compound; symmetry; system; method; remark; result
orthorhombic CaHN; Pnma, no. 62; -; r2SCAN; without LO-TO splitting; highest-frequency Γ mode without LO–TO splitting 3357 cm⁻¹
rhombohedral MoI₆; R3̄, no. 148; under an applied pressure of 8 GPa; vdW-DF3-opt2; -; DOS within ~0.2 eV of EF 0.579 states/eV per atom
Hf2TeSe; Imma; -; r2SCAN+D3(BJ); -; "density ρ 10.12 g/cm3; average nearest-neighbour interatomic distance 2.782 angstrom; a-axis lattice constant 5.078 angstrom; length of lattice vector b 5.122 angstrom; c-axis length 14.21 angstrom; average distance from Te to its 5 nearest neighbors 2.961 angstrom"
InBiS2; P2/c; -; HSE06; doubtful: it includes the strain energy of another functional's geometry; ΔHf -0.46 eV per atom
hexagonal Nb₄InC₂P; P6̄m2, no. 187; -; r2SCAN; -; "phonon-induced electrical resistivity parallel to the basal plane at 300 K 24.46 μΩ·cm; e-ph resistivity at 300 K (I ∥ c) 55.73 μΩ·cm; λep 0.593; mean free path le of conduction electrons at 300 K 4.940 nm"
orthorhombic Ta₂AlSn₃; Fmm2, no. 42; -; r2SCAN; -; ΔHf 0.09 eV per atom
rhombohedral Li₄AgCl₅; R3m, no. 160; [11̄00] axis strained uniaxially by -1%; HSE06; -; calculated energy band gap 4.21 eV
monoclinic LiTa₂NbO₈; Cm, no. 8; -; r2SCAN; -; static dielectric constant ε0 22.8
tetragonal BaGa₄; I4/mmm, no. 139; -; MS-B86bl; -; calculated energy band gap 0.00 eV
CaAu5; F-43m; -; r2SCAN+rVV10; -; DOS within ~0.2 eV of EF 0.315 states/eV per atom
orthorhombic ordered In₀.₂Al₀.₈P₀.₆As₀.₄; Imm2, no. 44; biaxially strained by -3.6% in the (001) plane, cell otherwise fixed; DD-r2SCANH; -; calculated energy band gap 2.22 eV
tetragonal Ag₂CuPS₄; I4̄, no. 82; -; r2SCAN; -; "a-axis lattice constant 5.645 angstrom; c-axis length 10.01 angstrom; density ρ 4.568 g/cm3; average nearest-neighbour interatomic distance 2.222 angstrom"